optB88-vdW//rev-vdW-DF2 predicts that the reaction Ru(Me-amd)2(CO)2* → Ru(Me-amd)(CO)2* + Me-amd* on Ru(10-15) precovered with 10.6 B per nm² (1.69 nm² cell, Me-amd: N,N'-dimethylacetamidinate) (remark: the same calculation in rev-vdW-DF2 missed its lab check on clean surfaces' barriers; the surface itself rearranges; the search may have missed a lower arrangement of the layer; only an estimate, as no saddle converged) has a transition-state energy relative to the gas-phase reactant of -3.14 eV.

HSE predicts that a pair made of interstitial oxygen and substitutional hafnium on the aluminum site in alpha-aluminum(III) oxide (charge +2, spin 1/2, about C1 symmetry, nucleus: O with 1 O at 1.35 Å and 3 Al at 1.90 to 2.14 Å, 1.35 Å from the atom with the most spin) has a p-orbital spin population in the atom's PAW sphere of 0.114 electrons.

harmonic transition-state theory on r2SCAN+rVV10//rev-vdW-DF2 predicts that CH3CH2I* dissociation to CH2CH2I* and H* on Rh(111) with 1.9 preadsorbed methylcyclopentadienyl groups per nm² (slab area 1.57 × 10⁻¹⁴ cm² per cell) (remark: the same calculation in rev-vdW-DF2 missed its lab check on clean surfaces' barriers; only an estimate, as no saddle converged; the slab's lower magnetic state isn't used; may be too fast, as any rise to the separated fragments isn't counted; a reactant or product has no intact minimum; further bonds break past the saddle) has a log10(k_1/s⁻¹), forward step, T = 200 °C of 4.5, a log10(k_1/s⁻¹), forward step, T = 300 °C of 5.9 and a log10(k_1/s⁻¹), forward step, T = 400 °C of 6.9.

r2SCAN+rVV10 gives a loss peak (mostly the antisymmetric N-H stretch of weakly hydrogen-bonded NH2 bonded to Si) in the infrared difference spectrum (after less before, reacting groups only, field normal to the surface, 20 cm-1 line width) of the step N-H* + Si(nPr)(OMe)3 → N-Si(nPr)(OMe)2* + MeOH on β-Si3N4(0001) with 6.0 NH2/nm² and 6.0 NH/nm² (computational cell 1.5 nm² in area) (remark: not checked against measurements; the product may have lower forms) a per-cell reduction in infrared intensity I_IR, from peak height as a single-line equivalent of 6.5 km/mol.

RPBE//rev-vdW-DF2 gives H atom transfer from adsorbed CH3OH to the Al-terminated Ni2Al3(10-11) surface, leaving CH2OH* an activation barrier relative to the adsorbed reactant of 1.51 eV and a transition-state energy relative to the gas-phase reactant of 1.05 eV.

ωB97M-V//ωB97X-D3(BJ) gives the gas-phase ligand exchange Pt(MeCp)(CH3)3 + SiH(CH3)3 → PtH(MeCp)(CH3)2 + Si(CH3)4 (remark: not checked against measurements) an enthalpy change from reactants to products at 298 K of -62.3 kJ/mol, a ΔG of reaction at 100 °C and 1 bar of -60.0 kJ/mol, a ΔG of reaction at 200 °C and 1 bar of -59.9 kJ/mol, a ΔG of reaction at 300 °C and 1 bar of -59.9 kJ/mol and a ΔG of reaction at 400 °C and 1 bar of -60.0 kJ/mol.

GGA-PBEsol predicts that ZrO2 in the tetragonal P42/nmc phase with 3.12% strontium and 6.25% niobium substitution on the cation sublattice (0 GPa, Zr29Nb2SrO64 quasirandom supercell, single configuration) (remark: the same calculation in r2SCAN+rVV10 missed its lab check) has a ΔE relative to the polar Pca2_1 phase of 5.3 meV per formula unit.

HSE predicts that substitutional molybdenum in cubic diamond (carbon) (charge -1, spin 1/2, about D2d symmetry, nucleus: C with 4 C at 1.50 to 1.56 Å, 2.57 Å from the atom with the most spin, mean of 4 alike) has a smallest-magnitude principal value of the ¹³C hyperfine tensor of 45.5 MHz, a ¹³C hyperfine principal value A_2 (intermediate in magnitude) of 45.7 MHz, an A(¹³C) principal value (largest in magnitude) of 52.3 MHz and a core polarisation term of the ¹³C isotropic HFCC of -1.02 MHz.